1. Sr<sub>2</sub>Cr<sub>2</sub>O<sub>5</sub> (strontium chromium oxide) in Pmmm: GGA-PBEsol D(E) averaged from about 0.2 eV below to about 0.2 eV above E<sub>F</sub> 0.619 states/eV per atom, spin polarization near E<sub>F</sub> 86.90 %
2. KCl<sub>2</sub> (potassium chloride) in Fm-3m: r²SCAN+D3(BJ) D(E) averaged from about 0.2 eV below to about 0.2 eV above E<sub>F</sub> 2.385 states/eV per atom, average Fermi velocity 1.761 10⁵ m/s, total energy with respect to the C2/m structure 386.3 meV per atom
3. Ti<sub>3</sub>HfC<sub>4</sub> (titanium hafnium carbide) in Cmmm, -3% biaxial strain parallel to (001), zero out-of-plane strain: rSCAN D(E) averaged from about 0.2 eV below to about 0.2 eV above E<sub>F</sub> 0.129 states/eV per atom
4. CoPd in Pmma, +1.5% biaxial strain in the (001) plane: vdW-DF D(E) averaged from about 0.2 eV below to about 0.2 eV above E<sub>F</sub> 1.150 states/eV per atom, average Fermi velocity 2.577 10⁵ m/s, spin polarization near E<sub>F</sub> -78.75 %, largest atomic spin magnetic moment 1.872 Bohr magnetons; vs observed: unstrained CoPd (phase not stated): ordered moment = 2 μB (for Co, neutron diffraction)
5. AlB<sub>2</sub>N<sub>2</sub>P in Imm2: LDA+SOC D(E) averaged from about 0.2 eV below to about 0.2 eV above E<sub>F</sub> 0.126 states/eV per atom
6. TiRh<sub>2</sub>Al<sub>5</sub> intermetallic in Cm, under uniaxial strain of -1.6% in the [001] direction: r²SCAN D(E) averaged from about 0.2 eV below to about 0.2 eV above E<sub>F</sub> 0.472 states/eV per atom, elastic strain energy 1.945 meV per atom, σ (uniaxial, tension positive) -2.692 GPa
7. Y<sub>2</sub>AsBi in P4/mmm: sX-LDA D(E) averaged from about 0.2 eV below to about 0.2 eV above E<sub>F</sub> 0.087 states/eV per atom
8. Zn2PbAs3 in Cm: r²SCAN D(E) averaged from about 0.2 eV below to about 0.2 eV above E<sub>F</sub> 0.388 states/eV per atom